formula; space group; functional; volume [Å3/atom]
Cd₃Sc₃Sb₃SeS₂; No. 8; DFT (LDA); 29
HfSnS2Se2; Cm; r2SCAN+D3(BJ); 25